Simulation summary

With r2SCAN+rVV10, we obtain for a C atom (in C12H34N4Zr; bonded to 3 H and N; C-N 1.45 Å) of reacted Zr(NEtMe)4 (turned into C12H34N4Zr (with H2 from the slab, on O)) on α-cristobalite SiO2(101) with 4.9 single silanols per nm² (coverage 0.61 per nm²) (remark: other products may be lower) an interatomic distance between bonded C and H atoms of 1.10 Å and a perpendicular height above the outermost heavy atom of the adsorbate-free substrate of 4.5 Å.

Calculations on a C atom (in C6H16HfN2; bonded to 2 H, N and C; C-N 1.45 Å, C-C 1.52 Å) of the adsorbed product of the step O-H* + O-Hf(NEtMe)3* → (O)2Hf(NEtMe)2* + HNEtMe (earlier: Hf(NEtMe)4 binds at O-H and loses NEtMe as HNEtMe) on HfO2(-111) (monoclinic, hydroxylated, 2.3 terminal OH nm⁻² + 2.3 bridging OH nm⁻²) (surface concentration Γ = 0.76 nm⁻²) with r2SCAN+rVV10 (remark: the product may have lower forms) yield an interatomic distance between bonded C and H atoms of 1.10 Å and a perpendicular height above the outermost heavy atom of the adsorbate-free substrate of 2.9 Å.

Calculations on a C atom (in C12H13Ru; bonded to H and 2 C, and to 2 Ru of the surface; one of 2 alike) of reacted (benzene)(1,3-cyclohexadiene)ruthenium (split into C12H13Ru (on Ru) and H (on Ru)) on adsorbate-free Ru (0001) facet (surface concentration Γ = 0.99 nm⁻²) with r2SCAN+rVV10 (remark: other products may be lower) yield an interatomic distance between bonded C and H atoms of 1.14 Å, a d_min(C–C) of 1.45 Å, a longest C–C bond length of 1.47 Å, a shortest C–Ru bond length to the surface of 2.14 Å, a length of the longest bond from carbon to surface ruthenium of 2.36 Å and a perpendicular height above the outermost heavy atom of the adsorbate-free substrate of 1.9 Å.

Calculations on a C atom (in C2H2F3O2; bonded to H, 2 O and C) of reacted CF3COOH (turned into C2H2F3O2 (with H from the slab, on Si)) on Si0.5Ge0.5(100)-(2×1), with one H on each dimer atom (coverage 0.82 per nm²) with r2SCAN+rVV10 (remark: one random arrangement of the alloy; other products may be lower) yield an interatomic distance between bonded C and H atoms of 1.10 Å, an interatomic distance between bonded C and O atoms of 1.39 Å, a carbon–carbon bond length of 1.53 Å and a perpendicular height above the outermost heavy atom of the adsorbate-free substrate of 1.8 Å.

Calculations on a C atom (bonded to 3 H and N) of intact adsorbed HNEtMe on a-Al2O3 with OH coverage of 7.2 nm⁻² (surface concentration Γ = 0.90 nm⁻²) with r2SCAN+rVV10 (remark: one small patch, and a learned potential made the glass; the surface is metastable, as it has a lower form) yield an interatomic distance between bonded C and H atoms of 1.09 Å, an interatomic distance between bonded C and N atoms of 1.48 Å and a perpendicular height above the outermost heavy atom of the adsorbate-free substrate of 0.5 Å.

Calculations on a C atom (bonded to 3 H and N; one of 8 alike) of intact adsorbed Mo(NMe2)4 on amorphous Si3N4 with 4.3 NH2 and 4.3 NH per nm² (coverage 0.86 per nm²) with r2SCAN+rVV10 (remark: one small patch, and a learned potential made the glass; the surface is metastable, as it has a lower form; partly dissociated, with a bond stretched by over 18%; a bond of the surface opens) yield an interatomic distance between bonded C and H atoms of 1.09 Å, an interatomic distance between bonded C and N atoms of 1.48 Å and a perpendicular height above the outermost heavy atom of the adsorbate-free substrate of 0.8 Å.

With r2SCAN+rVV10, we obtain for a C atom (bonded to H, O and C, and to Ti of the surface) of intact adsorbed benzaldehyde on TiN(100) (clean surface) (surface concentration Γ = 0.86 nm⁻²) an interatomic distance between bonded C and H atoms of 1.09 Å, an interatomic distance between bonded C and O atoms of 1.34 Å, a carbon–carbon bond length of 1.40 Å, an adsorbate–substrate bond distance d(C–Ti) of 2.54 Å and a perpendicular height above the outermost heavy atom of the adsorbate-free substrate of 2.2 Å.

Calculations on a C atom (in C2H6Al; bonded to 3 H and Al) of reacted AlMe2Cl (split into C2H6Al (on W) and Cl (on W)) on adsorbate-free W (110) facet (surface concentration Γ = 0.88 nm⁻²) with r2SCAN+rVV10 (remark: other products may be lower) yield an interatomic distance between bonded C and H atoms of 1.09 Å, an interatomic distance between bonded C and Al atoms of 1.96 Å and a perpendicular height above the outermost heavy atom of the adsorbate-free substrate of 3.9 Å.

With r2SCAN+rVV10, we obtain for a C atom (in C6H6N; bonded to H and 2 C, and to Mo of the surface; C-C 1.43 to 1.46 Å, C-surface Mo 2.25 Å; one of 2 alike) of the adsorbed product of the step aniline → NHPh* + H* (aniline dissociates at a bond to H) on adsorbate-free Mo (110) facet (surface concentration Γ = 0.89 nm⁻²) (remark: the product may have lower forms) an interatomic distance between bonded C and H atoms of 1.08 Å and a perpendicular height above the outermost heavy atom of the adsorbate-free substrate of 2.3 Å.

With r2SCAN+rVV10, we obtain for a C atom (bonded to 3 H and C; C-C 1.53 Å; one of 2 alike) of gaseous N,N'-diisopropyl-N'',N''-dimethylguanidine (Hguan) (isolated molecule) an interatomic distance between bonded C and H atoms of 1.09 Å.

With r2SCAN+rVV10, we obtain for a C atom (in C6H14NSi; bonded to H, N and 2 C; one of 2 alike) of reacted SiH3(NiPr2) (split into C6H14NSi (on Ir and O), 2 × H (on Ir) and OH (with O from the slab, with no bond to the surface)) on Ir(111), with a quarter layer of O in fcc hollows (2×2) (coverage 0.98 per nm²) (remark: other products may be lower) an interatomic distance between bonded C and H atoms of 1.10 Å, an interatomic distance between bonded C and N atoms of 1.48 Å, a carbon–carbon bond length of 1.53 Å and a perpendicular height above the outermost heavy atom of the adsorbate-free substrate of 2.1 Å.

Calculations on a C atom (bonded to 2 H, O and C) of gaseous 1-methoxy-2-methyl-2-propanol (Hmmp) (isolated, in vacuum) with r2SCAN+rVV10 yield an interatomic distance between bonded C and H atoms of 1.10 Å, an interatomic distance between bonded C and O atoms of 1.42 Å and a carbon–carbon bond length of 1.52 Å.

With r2SCAN+rVV10, we obtain for a C atom (in CH3Si; bonded to 3 H and Si) of reacted SiMeCl3 (split into CH3Si (on Al and Ru) and 3 × Cl (on Al and Ru)) on bare RuAl(110) (coverage 1.00 per nm²) (remark: other products may be lower) an interatomic distance between bonded C and H atoms of 1.09 Å, an interatomic distance between bonded C and Si atoms of 1.86 Å and a perpendicular height above the outermost heavy atom of the adsorbate-free substrate of 3.7 Å.

Calculations on a C atom (bonded to 3 H and C; C-C 1.48 Å) of intact adsorbed acetylacetone (enol) on (111)-oriented CoSi2 with a bare surface ending in the atomic planes Si, Co, Si (surface concentration Γ = 0.91 nm⁻²) with r2SCAN+rVV10 yield an interatomic distance between bonded C and H atoms of 1.09 Å and a perpendicular height above the outermost heavy atom of the adsorbate-free substrate of 3.1 Å.

Calculations on a C atom (bonded to 3 H and N; one of 2 alike) of intact adsorbed HNMe2 on bare amorphous InGaZnO4 (coverage 0.86 per nm²) with r2SCAN+rVV10 (remark: one small patch, and a learned potential made the glass) yield an interatomic distance between bonded C and H atoms of 1.09 Å, an interatomic distance between bonded C and N atoms of 1.48 Å and a perpendicular height above the outermost heavy atom of the adsorbate-free substrate of 1.0 Å.